Relaxed structures from a DFT study of these cases:
- Mo(C6H6)2 adsorbed on bare Cu(111)
- the reaction Mo(C6H6)2 → C12H11Mo* + H* (by C-H scission) on bare Cu(111)
- the reaction Mo(C6H6)2 → Mo(C6H6)* + C6H6* on bare Cu(111)

They can include metastable forms and reference structures, such as a clean host or a free molecule. Learned potentials proposed many of the starting structures, and made any amorphous part.

A slab (C12Cu64H12Mo), relaxed in r2SCAN+rVV10 with the first 32 atoms held:
89
Lattice="10.07 0 0 -5.035 8.7209 0 0 0 27.5" pbc="T T F"
Cu 0 1.454 6
Cu 2.518 1.454 6
Cu 5.035 1.454 6
Cu 7.552 1.454 6
Cu -1.259 3.634 6
Cu 1.259 3.634 6
Cu 3.776 3.634 6
Cu 6.294 3.634 6
Cu -2.518 5.814 6
Cu 0 5.814 6
Cu 2.518 5.814 6
Cu 5.035 5.814 6
Cu -3.776 7.994 6
Cu -1.259 7.994 6
Cu 1.259 7.994 6
Cu 3.776 7.994 6
Cu 1.259 0.727 8.056
Cu 3.776 0.727 8.056
Cu 6.294 0.727 8.056
Cu 8.811 0.727 8.056
Cu 0 2.907 8.056
Cu 2.518 2.907 8.056
Cu 5.035 2.907 8.056
Cu 7.552 2.907 8.056
Cu -1.259 5.087 8.056
Cu 1.259 5.087 8.056
Cu 3.776 5.087 8.056
Cu 6.294 5.087 8.056
Cu -2.518 7.267 8.056
Cu 0 7.267 8.056
Cu 2.518 7.267 8.056
Cu 5.035 7.267 8.056
Cu 2.509 0.006 10.102
Cu 5.027 0.006 10.102
Cu 7.547 0.006 10.098
Cu 10.059 0.006 10.098
Cu 1.249 2.184 10.097
Cu 3.768 2.187 10.101
Cu 6.287 2.184 10.098
Cu 8.803 2.181 10.098
Cu -0.007 4.364 10.102
Cu 2.511 4.364 10.101
Cu 5.025 4.364 10.101
Cu 7.544 4.364 10.102
Cu -1.267 6.545 10.113
Cu 1.252 6.545 10.102
Cu 3.768 6.547 10.098
Cu 6.284 6.545 10.102
Cu -0.01 1.459 12.145
Cu 2.505 1.466 12.137
Cu 5.027 1.466 12.137
Cu 7.543 1.459 12.144
Cu -1.269 3.629 12.128
Cu 1.254 3.634 12.137
Cu 3.766 3.639 12.148
Cu 6.279 3.634 12.137
Cu -2.538 5.814 12.137
Cu 0 5.814 12.138
Cu 2.515 5.818 12.137
Cu 5.018 5.818 12.137
Cu -3.795 8.005 12.129
Cu -1.269 8.011 12.137
Cu 1.258 8.005 12.128
Cu 3.766 8 12.145
H 3.752 0.316 15.106
H -1.207 4.029 15.097
C -1.223 5.113 15.105
H 6.676 5.248 15.11
H 0.942 5.314 15.096
C -2.464 5.804 15.106
C -0.004 5.841 15.098
C -2.485 7.224 15.11
C -0.026 7.261 15.103
H -3.432 7.752 15.107
H 0.905 7.818 15.095
C -1.266 7.953 15.104
Mo -1.239 6.531 16.883
H -1.197 4.03 18.645
H 6.69 5.249 18.645
H 0.95 5.309 18.627
H -3.414 7.75 18.646
H 0.916 7.81 18.633
H 3.769 0.308 18.65
C -1.212 5.112 18.66
C -2.45 5.804 18.664
C 0.006 5.837 18.654
C -2.469 7.221 18.665
C -0.014 7.255 18.656
C -1.251 7.947 18.663

A slab (C12Cu64H12Mo), relaxed in r2SCAN+rVV10 with the first 32 atoms held:
89
Lattice="10.07 0 0 -5.035 8.7209 0 0 0 27.5" pbc="T T F"
Cu 0 1.454 6
Cu 2.518 1.454 6
Cu 5.035 1.454 6
Cu 7.552 1.454 6
Cu -1.259 3.634 6
Cu 1.259 3.634 6
Cu 3.776 3.634 6
Cu 6.294 3.634 6
Cu -2.518 5.814 6
Cu 0 5.814 6
Cu 2.518 5.814 6
Cu 5.035 5.814 6
Cu -3.776 7.994 6
Cu -1.259 7.994 6
Cu 1.259 7.994 6
Cu 3.776 7.994 6
Cu 1.259 0.727 8.056
Cu 3.776 0.727 8.056
Cu 6.294 0.727 8.056
Cu 8.811 0.727 8.056
Cu 0 2.907 8.056
Cu 2.518 2.907 8.056
Cu 5.035 2.907 8.056
Cu 7.552 2.907 8.056
Cu -1.259 5.087 8.056
Cu 1.259 5.087 8.056
Cu 3.776 5.087 8.056
Cu 6.294 5.087 8.056
Cu -2.518 7.267 8.056
Cu 0 7.267 8.056
Cu 2.518 7.267 8.056
Cu 5.035 7.267 8.056
Cu 2.511 0.006 10.099
Cu 5.029 0.004 10.097
Cu 7.541 0.004 10.097
Cu 10.06 0.007 10.099
Cu 1.25 2.185 10.104
Cu 3.767 2.183 10.099
Cu 6.285 2.183 10.102
Cu 8.803 2.183 10.1
Cu -0.007 4.366 10.1
Cu 2.507 4.366 10.1
Cu 5.026 4.365 10.106
Cu 7.544 4.365 10.105
Cu -1.266 6.546 10.102
Cu 1.25 6.548 10.097
Cu 3.766 6.546 10.102
Cu 6.285 6.545 10.106
Cu -0.011 1.46 12.148
Cu 2.507 1.46 12.147
Cu 5.022 1.454 12.136
Cu 7.544 1.454 12.138
Cu -1.26 3.634 12.131
Cu 1.248 3.64 12.148
Cu 3.755 3.634 12.129
Cu 6.284 3.63 12.136
Cu -2.52 5.824 12.136
Cu -0.005 5.821 12.138
Cu 2.499 5.821 12.135
Cu 5.014 5.826 12.136
Cu -3.787 8.012 12.129
Cu -1.266 8.005 12.136
Cu 1.248 8 12.144
Cu 3.761 8.006 12.136
H 6.259 2.632 15.134
C 6.234 3.715 15.127
H 4.062 3.833 15.114
H -1.672 3.934 15.132
C 4.989 4.397 15.121
C 7.446 4.454 15.131
C 4.956 5.816 15.109
C -2.656 5.873 15.125
H 4.005 6.336 15.104
H -1.73 6.437 15.13
C 6.168 6.554 15.118
H -3.927 7.638 15.109
Mo 6.19 5.143 16.905
H 3.686 5.408 18.622
H 5.149 7.435 18.62
H 7.197 2.873 18.672
H 4.708 3.128 18.657
C 6.753 3.861 18.697
C 5.342 4.005 18.684
H -1.411 4.901 18.687
C -2.488 5.01 18.701
C 4.762 5.298 18.669
C -3.069 6.303 18.688
C 5.592 6.448 18.669
H -2.434 7.18 18.666

A slab (C12Cu64H12Mo), relaxed in r2SCAN+rVV10 with the first 32 atoms held:
89
Lattice="10.07 0 0 -5.035 8.7209 0 0 0 27.5" pbc="T T F"
Cu 0 1.454 6
Cu 2.518 1.454 6
Cu 5.035 1.454 6
Cu 7.552 1.454 6
Cu -1.259 3.634 6
Cu 1.259 3.634 6
Cu 3.776 3.634 6
Cu 6.294 3.634 6
Cu -2.518 5.814 6
Cu 0 5.814 6
Cu 2.518 5.814 6
Cu 5.035 5.814 6
Cu -3.776 7.994 6
Cu -1.259 7.994 6
Cu 1.259 7.994 6
Cu 3.776 7.994 6
Cu 1.259 0.727 8.056
Cu 3.776 0.727 8.056
Cu 6.294 0.727 8.056
Cu 8.811 0.727 8.056
Cu 0 2.907 8.056
Cu 2.518 2.907 8.056
Cu 5.035 2.907 8.056
Cu 7.552 2.907 8.056
Cu -1.259 5.087 8.056
Cu 1.259 5.087 8.056
Cu 3.776 5.087 8.056
Cu 6.294 5.087 8.056
Cu -2.518 7.267 8.056
Cu 0 7.267 8.056
Cu 2.518 7.267 8.056
Cu 5.035 7.267 8.056
Cu 2.508 0.006 10.099
Cu 5.029 0.006 10.099
Cu 7.548 0.003 10.097
Cu 10.061 0.003 10.097
Cu 1.252 2.182 10.1
Cu 3.769 2.185 10.104
Cu 6.286 2.182 10.099
Cu 8.804 2.183 10.101
Cu -0.007 4.365 10.105
Cu 2.512 4.365 10.1
Cu 5.025 4.365 10.1
Cu 7.545 4.365 10.106
Cu -1.266 6.545 10.106
Cu 1.253 6.545 10.102
Cu 3.769 6.547 10.097
Cu 6.285 6.546 10.102
Cu -0.006 1.453 12.136
Cu 2.509 1.459 12.147
Cu 5.026 1.458 12.147
Cu 7.542 1.452 12.136
Cu -1.267 3.629 12.136
Cu 1.26 3.633 12.129
Cu 3.768 3.639 12.148
Cu 6.275 3.633 12.129
Cu -2.535 5.824 12.137
Cu 0 5.824 12.137
Cu 2.515 5.82 12.137
Cu 5.02 5.82 12.137
Cu -3.789 8.004 12.137
Cu -1.268 8.011 12.128
Cu 1.254 8.004 12.136
Cu 3.768 7.999 12.144
H -0.938 2.599 15.131
H 6.82 3.559 15.124
C -1.078 3.673 15.128
H 1.05 4.121 15.121
C -2.389 4.218 15.129
C 0.049 4.537 15.128
C -2.574 5.626 15.122
C -0.134 5.945 15.123
H 6.495 6.042 15.12
C -1.446 6.489 15.124
H 0.726 6.604 15.122
H -1.587 7.564 15.114
Mo -1.262 5.086 16.905
H -0.916 2.614 18.665
H 6.836 3.551 18.663
C -1.067 3.686 18.686
C -2.381 4.217 18.684
H 1.054 4.153 18.663
C 0.051 4.559 18.685
C -2.578 5.621 18.68
C -0.146 5.963 18.681
H 6.489 6.027 18.653
C -1.461 6.494 18.679
H 0.707 6.629 18.658
H -1.611 7.566 18.652

A slab (C12Cu64H12Mo), relaxed in r2SCAN+rVV10 with the first 32 atoms held:
89
Lattice="10.07 0 0 -5.035 8.7209 0 0 0 27.5" pbc="T T F"
Cu 0 1.454 6
Cu 2.518 1.454 6
Cu 5.035 1.454 6
Cu 7.552 1.454 6
Cu -1.259 3.634 6
Cu 1.259 3.634 6
Cu 3.776 3.634 6
Cu 6.294 3.634 6
Cu -2.518 5.814 6
Cu 0 5.814 6
Cu 2.518 5.814 6
Cu 5.035 5.814 6
Cu -3.776 7.994 6
Cu -1.259 7.994 6
Cu 1.259 7.994 6
Cu 3.776 7.994 6
Cu 1.259 0.727 8.056
Cu 3.776 0.727 8.056
Cu 6.294 0.727 8.056
Cu 8.811 0.727 8.056
Cu 0 2.907 8.056
Cu 2.518 2.907 8.056
Cu 5.035 2.907 8.056
Cu 7.552 2.907 8.056
Cu -1.259 5.087 8.056
Cu 1.259 5.087 8.056
Cu 3.776 5.087 8.056
Cu 6.294 5.087 8.056
Cu -2.518 7.267 8.056
Cu 0 7.267 8.056
Cu 2.518 7.267 8.056
Cu 5.035 7.267 8.056
Cu 2.514 0.011 10.093
Cu 5.028 0.006 10.105
Cu 7.55 0.007 10.13
Cu 10.063 0.009 10.122
Cu 1.229 2.169 10.13
Cu 3.774 2.176 10.105
Cu 6.301 2.168 10.114
Cu 8.796 2.163 10.127
Cu 0 4.362 10.084
Cu 2.511 4.356 10.076
Cu 5.017 4.358 10.073
Cu 7.546 4.361 10.087
Cu -1.264 6.55 10.091
Cu -3.782 6.554 10.086
Cu 1.253 6.565 10.098
Cu 3.768 6.574 10.111
Cu -1.255 3.641 12.071
Cu 1.26 3.635 12.123
Cu 3.763 3.634 12.132
Cu 6.265 3.644 12.082
Cu -2.525 5.826 12.116
Cu -0.007 5.829 12.113
Cu 2.495 5.792 12.074
Cu 5.039 5.801 12.077
Cu -3.755 8.002 12.118
Cu -1.265 8 12.144
Cu 2.507 1.457 12.151
Cu 5.016 1.459 12.165
Cu 1.245 8.025 12.173
Cu 3.774 8.052 12.208
Cu 7.518 1.449 12.286
Cu -0.022 1.451 12.284
H 4.334 6.956 13.794
H -1.038 3.908 14.036
H 1.8 6.953 14.234
H 6.579 3.565 14.298
C 3.888 7.436 14.678
C -1.416 3.222 14.798
Mo 8.24 0.877 14.905
C 7.27 3.06 14.968
C 2.512 7.337 14.961
H 0.581 2.655 15.446
H -4.303 8.148 15.448
C -0.481 2.535 15.612
C 4.72 8.007 15.695
C 6.777 2.194 15.971
H 5.713 2.037 16.085
C 2.119 7.818 16.223
H 1.059 7.921 16.423
C -0.992 1.906 16.786
C 7.705 1.752 16.968
C 4.353 7.652 17.07
C 3.04 7.57 17.34
H -0.315 1.45 17.496
H 7.353 1.195 17.825
H 5.121 7.44 17.805
H 2.645 7.298 18.311

A slab (C12Cu64H12Mo), relaxed in r2SCAN+rVV10 with the first 32 atoms held:
89
Lattice="10.07 0 0 -5.035 8.7209 0 0 0 27.5" pbc="T T F"
Cu 0 1.454 6
Cu 2.518 1.454 6
Cu 5.035 1.454 6
Cu 7.552 1.454 6
Cu -1.259 3.634 6
Cu 1.259 3.634 6
Cu 3.776 3.634 6
Cu 6.294 3.634 6
Cu -2.518 5.814 6
Cu 0 5.814 6
Cu 2.518 5.814 6
Cu 5.035 5.814 6
Cu -3.776 7.994 6
Cu -1.259 7.994 6
Cu 1.259 7.994 6
Cu 3.776 7.994 6
Cu 1.259 0.727 8.056
Cu 3.776 0.727 8.056
Cu 6.294 0.727 8.056
Cu 8.811 0.727 8.056
Cu 0 2.907 8.056
Cu 2.518 2.907 8.056
Cu 5.035 2.907 8.056
Cu 7.552 2.907 8.056
Cu -1.259 5.087 8.056
Cu 1.259 5.087 8.056
Cu 3.776 5.087 8.056
Cu 6.294 5.087 8.056
Cu -2.518 7.267 8.056
Cu 0 7.267 8.056
Cu 2.518 7.267 8.056
Cu 5.035 7.267 8.056
Cu 2.52 0.009 10.073
Cu 7.545 0.012 10.136
Cu 10.046 0.012 10.131
Cu 1.226 2.178 10.124
Cu 3.768 2.19 10.075
Cu 6.309 2.171 10.104
Cu 8.795 2.177 10.135
Cu -2.506 4.361 10.091
Cu -0.01 4.361 10.11
Cu 2.5 4.367 10.093
Cu 5.019 4.361 10.069
Cu -1.26 6.544 10.094
Cu 6.289 6.537 10.073
Cu 1.252 6.553 10.112
Cu 3.759 6.569 10.119
Cu 0.006 8.713 10.096
Cu -3.743 7.982 12.048
Cu 2.515 1.463 12.101
Cu 5.01 1.455 12.07
Cu 3.763 3.642 12.12
Cu 6.279 3.661 12.056
Cu -2.514 5.817 12.122
Cu -0.008 5.818 12.149
Cu 2.498 5.805 12.14
Cu 5.03 5.81 12.084
Cu -1.256 7.995 12.128
Cu -1.26 3.636 12.177
Cu 1.253 3.641 12.154
Cu 1.253 7.998 12.201
Cu 3.722 8.014 12.239
Cu -0.041 1.481 12.251
Cu 7.552 1.451 12.278
H 4.652 7.159 13.938
H 1.074 0.564 14.008
H 5.193 1.625 14.146
H 6.647 3.644 14.177
C 0.398 0.293 14.822
C 4.617 7.867 14.773
Mo 8.254 0.964 14.933
C 5.989 1.707 14.885
C 6.801 2.852 14.909
H 0.559 8.474 15.748
C 6.204 0.644 15.793
C 7.853 2.975 15.847
H -1.578 3.847 15.843
H 3.087 6.819 15.857
C 3.806 7.628 15.919
C 0.304 1.067 16.008
H 0.813 2.024 16.022
C 7.064 0.907 16.905
C 7.865 2.044 16.933
C 4.441 7.927 17.213
C 0.179 0.301 17.259
H 7.176 0.169 17.688
H 8.58 2.16 17.737
H 0.732 0.606 18.14
H 4.309 7.255 18.053

A slab (C12Cu64H12Mo), relaxed in r2SCAN+rVV10 with the first 32 atoms held:
89
Lattice="10.07 0 0 -5.035 8.7209 0 0 0 27.5" pbc="T T F"
Cu 0 1.454 6
Cu 2.518 1.454 6
Cu 5.035 1.454 6
Cu 7.552 1.454 6
Cu -1.259 3.634 6
Cu 1.259 3.634 6
Cu 3.776 3.634 6
Cu 6.294 3.634 6
Cu -2.518 5.814 6
Cu 0 5.814 6
Cu 2.518 5.814 6
Cu 5.035 5.814 6
Cu -3.776 7.994 6
Cu -1.259 7.994 6
Cu 1.259 7.994 6
Cu 3.776 7.994 6
Cu 1.259 0.727 8.056
Cu 3.776 0.727 8.056
Cu 6.294 0.727 8.056
Cu 8.811 0.727 8.056
Cu 0 2.907 8.056
Cu 2.518 2.907 8.056
Cu 5.035 2.907 8.056
Cu 7.552 2.907 8.056
Cu -1.259 5.087 8.056
Cu 1.259 5.087 8.056
Cu 3.776 5.087 8.056
Cu 6.294 5.087 8.056
Cu -2.518 7.267 8.056
Cu 0 7.267 8.056
Cu 2.518 7.267 8.056
Cu 5.035 7.267 8.056
Cu 2.501 0 10.094
Cu 5.015 0.003 10.067
Cu -1.261 2.187 10.09
Cu 1.253 2.196 10.1
Cu 3.762 2.214 10.115
Cu 6.285 2.184 10.071
Cu -2.518 4.376 10.081
Cu -0.001 4.363 10.097
Cu 2.508 4.37 10.124
Cu 5.015 4.381 10.125
Cu -1.264 6.549 10.09
Cu 1.271 6.524 10.111
Cu 3.762 6.531 10.145
Cu 6.269 6.538 10.125
Cu 2.527 8.714 10.094
Cu 5.029 8.719 10.107
Cu 1.223 8.009 12.048
Cu 2.495 1.45 12.119
Cu -0.005 1.466 12.129
Cu 5.029 1.451 12.084
Cu 7.547 1.461 12.097
Cu -1.262 3.638 12.134
Cu 6.316 3.633 12.053
Cu -2.516 5.825 12.127
Cu -0.023 5.812 12.12
Cu -1.274 8.001 12.129
Cu 1.236 3.641 12.168
Cu 3.739 3.677 12.207
Cu -3.775 8.002 12.16
Cu 3.791 7.987 12.156
Cu 2.509 5.796 12.289
Cu 5.03 5.845 12.295
H 4.073 2.678 13.937
H 6.252 4.067 14.094
H 1.236 7.483 14.086
H 3.406 8.712 14.131
C 4.279 3.368 14.766
C 1.994 7.224 14.825
C 5.495 4.067 14.877
Mo 3.713 5.593 14.899
C 3.214 7.919 14.856
H 0.793 5.633 15.691
C 1.724 6.181 15.743
H 2.404 3.036 15.765
C 4.214 7.577 15.8
H 5.167 8.086 15.795
C 3.385 3.486 15.874
C 5.684 4.793 16.072
H 6.537 5.461 16.128
C 2.6 6.068 16.866
C 3.81 6.753 16.898
C 4.025 3.49 17.197
C 5.184 4.16 17.3
H 2.38 5.361 17.655
H 4.494 6.568 17.715
H 3.582 2.941 18.021
H 5.767 4.212 18.212

A slab (C12Cu64H12Mo, net moment 0.8 μB), relaxed in r2SCAN+rVV10 with the first 32 atoms held:
89
Lattice="10.07 0 0 -5.035 8.7209 0 0 0 27.5" pbc="T T F"
Cu 0 1.454 6
Cu 2.518 1.454 6
Cu 5.035 1.454 6
Cu 7.552 1.454 6
Cu -1.259 3.634 6
Cu 1.259 3.634 6
Cu 3.776 3.634 6
Cu 6.294 3.634 6
Cu -2.518 5.814 6
Cu 0 5.814 6
Cu 2.518 5.814 6
Cu 5.035 5.814 6
Cu -3.776 7.994 6
Cu -1.259 7.994 6
Cu 1.259 7.994 6
Cu 3.776 7.994 6
Cu 1.259 0.727 8.056
Cu 3.776 0.727 8.056
Cu 6.294 0.727 8.056
Cu 8.811 0.727 8.056
Cu 0 2.907 8.056
Cu 2.518 2.907 8.056
Cu 5.035 2.907 8.056
Cu 7.552 2.907 8.056
Cu -1.259 5.087 8.056
Cu 1.259 5.087 8.056
Cu 3.776 5.087 8.056
Cu 6.294 5.087 8.056
Cu -2.518 7.267 8.056
Cu 0 7.267 8.056
Cu 2.518 7.267 8.056
Cu 5.035 7.267 8.056
Cu 7.504 4.391 10.031
Cu -0.001 0.01 10.122
Cu 2.515 -0.001 10.113
Cu 8.81 2.148 10.054
Cu 1.25 2.181 10.116
Cu 3.77 2.182 10.11
Cu 6.295 2.185 10.12
Cu 0.012 4.37 10.067
Cu 2.517 4.366 10.093
Cu 5.022 4.371 10.104
Cu -1.258 6.53 10.132
Cu 1.242 6.539 10.119
Cu -3.779 6.554 10.119
Cu 3.768 6.552 10.108
Cu -0.007 8.72 10.114
Cu 2.505 8.72 10.116
Cu -1.36 3.638 11.905
Cu 1.295 3.642 12.15
Cu 3.787 3.641 12.132
Cu 2.521 5.827 12.145
Cu -0.015 1.503 12.235
Cu 2.513 1.451 12.152
Cu 5.026 1.451 12.156
Cu 7.561 1.465 12.176
Cu 6.275 3.652 12.155
Cu -2.523 5.804 12.196
Cu -0.011 5.768 12.246
Cu 5.027 5.83 12.152
Cu -3.783 8.005 12.155
Cu -1.264 7.983 12.158
Cu 1.248 7.99 12.15
Cu 3.774 8.01 12.158
Mo -0.435 3.618 14.1
H 6.883 1.759 14.603
H 2.456 3.727 14.952
C 6.152 1.364 15.305
H 4.977 3.16 15.297
C 1.441 3.705 15.327
H 1.188 5.864 15.253
H 1.332 1.534 15.373
C 0.722 4.921 15.504
H 2.104 8.189 15.49
C 0.802 2.456 15.571
C 5.081 2.158 15.703
C 6.3 0.078 15.811
C -0.636 4.888 15.928
C -0.555 2.424 15.993
H -1.203 5.808 15.983
H 9.008 1.477 16.12
C -1.273 3.64 16.174
H 7.743 3.607 16.418
C 4.156 1.663 16.617
C 0.342 8.306 16.727
H 3.326 2.28 16.939
C 4.304 0.377 17.127
H 0.461 7.311 17.139
H -1.448 8.716 17.844

A slab (C12Cu64H12Mo, net moment 0.4 μB), relaxed in r2SCAN+rVV10 with the first 32 atoms held:
89
Lattice="10.07 0 0 -5.035 8.7209 0 0 0 27.5" pbc="T T F"
Cu 0 1.454 6
Cu 2.518 1.454 6
Cu 5.035 1.454 6
Cu 7.552 1.454 6
Cu -1.259 3.634 6
Cu 1.259 3.634 6
Cu 3.776 3.634 6
Cu 6.294 3.634 6
Cu -2.518 5.814 6
Cu 0 5.814 6
Cu 2.518 5.814 6
Cu 5.035 5.814 6
Cu -3.776 7.994 6
Cu -1.259 7.994 6
Cu 1.259 7.994 6
Cu 3.776 7.994 6
Cu 1.259 0.727 8.056
Cu 3.776 0.727 8.056
Cu 6.294 0.727 8.056
Cu 8.811 0.727 8.056
Cu 0 2.907 8.056
Cu 2.518 2.907 8.056
Cu 5.035 2.907 8.056
Cu 7.552 2.907 8.056
Cu -1.259 5.087 8.056
Cu 1.259 5.087 8.056
Cu 3.776 5.087 8.056
Cu 6.294 5.087 8.056
Cu -2.518 7.267 8.056
Cu 0 7.267 8.056
Cu 2.518 7.267 8.056
Cu 5.035 7.267 8.056
Cu 0.004 0.003 10.106
Cu 5.029 0.003 10.094
Cu -1.254 2.177 10.1
Cu 1.258 2.175 10.106
Cu 3.76 2.178 10.109
Cu 6.291 2.183 10.079
Cu -0.006 4.386 10.103
Cu 2.51 4.359 10.092
Cu 5.049 4.352 10.095
Cu 7.549 4.361 10.081
Cu -1.265 6.544 10.095
Cu 1.256 6.542 10.095
Cu 3.774 6.547 10.092
Cu -3.781 6.555 10.11
Cu 2.492 8.712 10.101
Cu 2.511 0.004 10.191
Cu 7.503 1.421 12.124
Cu 5.034 1.473 12.101
Cu -1.257 3.687 12.133
Cu 1.239 3.684 12.115
Cu 3.791 3.66 12.113
Cu -2.534 5.802 12.104
Cu 2.529 5.807 12.125
Cu 5.02 5.788 12.114
Cu 3.723 7.987 12.116
Cu -0.004 1.457 12.152
Cu 2.545 1.508 12.214
Cu 6.315 3.62 12.175
Cu -0.002 5.825 12.201
Cu -3.807 7.944 12.214
Cu -1.242 7.984 12.189
Cu 1.247 7.987 12.199
H 0.02 7.255 13.153
C 0.541 1.137 14.183
Mo 8.719 2.212 14.206
C 1.792 1.814 14.398
H 1.802 2.902 14.387
H 4.706 7.871 14.382
C -4.434 8.436 14.393
H 6.016 3.74 14.747
C 2.943 1.152 14.85
C -3.276 7.785 14.843
H -3.323 6.72 15.041
H 5.984 1.267 15.12
H 3.833 1.738 15.054
C -2.098 8.496 15.073
C 6.855 3.253 15.235
H -1.946 5.016 15.181
C 6.84 1.852 15.421
H -1.208 7.99 15.425
C -2.019 3.974 15.456
C 7.947 1.204 16.058
C -0.914 3.336 16.107
H 7.923 0.136 16.232
H -0.016 3.899 16.323
C -1.012 1.975 16.471
H -0.16 1.483 16.923

A slab (C12Cu64H12Mo), relaxed in r2SCAN+rVV10 with the first 32 atoms held:
89
Lattice="10.07 0 0 -5.035 8.7209 0 0 0 27.5" pbc="T T F"
Cu 0 1.454 6
Cu 2.518 1.454 6
Cu 5.035 1.454 6
Cu 7.553 1.454 6
Cu -1.259 3.634 6
Cu 1.259 3.634 6
Cu 3.776 3.634 6
Cu 6.294 3.634 6
Cu -2.517 5.814 6
Cu 0 5.814 6
Cu 2.517 5.814 6
Cu 5.035 5.814 6
Cu -3.776 7.994 6
Cu -1.259 7.994 6
Cu 1.259 7.994 6
Cu 3.776 7.994 6
Cu 1.259 0.727 8.055
Cu 3.776 0.727 8.055
Cu 6.294 0.727 8.055
Cu 8.811 0.727 8.055
Cu 0 2.907 8.055
Cu 2.517 2.907 8.055
Cu 5.035 2.907 8.055
Cu 7.552 2.907 8.055
Cu -1.259 5.087 8.055
Cu 1.259 5.087 8.055
Cu 3.776 5.087 8.055
Cu 6.294 5.087 8.055
Cu -2.518 7.267 8.055
Cu 0 7.267 8.055
Cu 2.518 7.267 8.055
Cu 5.035 7.267 8.055
Cu 6.287 2.15 10.046
Cu 2.512 0.007 10.103
Cu 5.028 0.003 10.102
Cu 7.545 0.003 10.102
Cu 10.061 0.006 10.102
Cu 1.252 2.188 10.121
Cu 3.777 2.196 10.123
Cu 8.797 2.196 10.12
Cu -2.515 4.378 10.079
Cu -0.009 4.358 10.122
Cu 2.513 4.357 10.123
Cu 5.02 4.376 10.079
Cu -1.27 6.549 10.095
Cu 1.251 6.541 10.1
Cu 3.774 6.549 10.095
Cu 6.288 6.543 10.107
Cu 6.288 3.554 11.991
Cu -0.023 1.46 12.144
Cu 2.521 1.46 12.149
Cu -0.007 5.834 12.131
Cu 2.508 5.836 12.129
Cu -3.786 8.012 12.129
Cu -1.259 8.013 12.131
Cu 1.249 7.998 12.15
Cu 3.756 8.013 12.13
Cu 5.033 1.449 12.165
Cu 7.536 1.446 12.164
Cu 1.248 3.64 12.162
Cu -1.313 3.658 12.204
Cu 3.813 3.661 12.204
Cu -2.51 5.838 12.175
Cu 5.013 5.839 12.169
Mo 6.282 4.68 14.135
H -4.339 7.636 14.602
H 2.767 4.234 14.703
H 0.312 4.566 14.674
H -1.952 6.964 14.945
C 2.105 3.419 14.981
C 0.725 3.602 14.958
C 5.964 6.704 15.101
H -1.198 2.679 15.244
H 3.713 2.036 15.343
C -0.123 2.549 15.301
H 3.883 6.133 15.32
C -2.752 6.322 15.29
C 2.639 2.186 15.354
C 4.909 5.844 15.502
C 1.793 1.153 15.735
C 0.412 1.332 15.703
C -2.451 5.079 15.904
H -0.248 0.522 15.989
H -1.423 4.78 16.042
H 2.208 0.205 16.053
C 5.213 4.6 16.114
C 6.566 4.222 16.32
H 4.415 3.929 16.397
H 6.795 3.249 16.737
